α-cristobalite SiO2(101) with 4.9 single silanols per nm², reaction O-InMe2* + H2O2 → O-InMe(OMe)* + H2O (oxidant's insertion; following O-H* + InMe3 → O-InMe2* + CH4; the grafted In is bonded to one O and one OH of the surface), 1.63 nm² cell
functional: r²SCAN+rVV10
remark: not checked against measurements; a higher saddle may lie on the way; other bonds change too
intrinsic activation energy (adsorbed state to transition state): 1.01 eV
relative energy of the TS (separated reactants = 0): 0.07 eV
reverse activation energy from an intermediate: 4.47 eV